Computed values

nickel trifluoride (112̄0) surface [R3̄], 4.8 Å film; DFT (PBEsol); magnetization M 0.2 Bohr magnetons per atom
Cs2MgI4 [I4/mmm], (100) surface, 8.7 Å film; TASK; EA 0.6 eV
ZrCoSi (100) surface [P4/nmm], 16.7 Å film; DFT-LDA; computed Eg 0.0 eV
ordered W₀.₅Mo₀.₅S₁.₅Se₀.₅ [Pmn2₁], 2D sheet, 2 layers; r2SCAN+D3(BJ) (remark: doubtful); EA 4.6 eV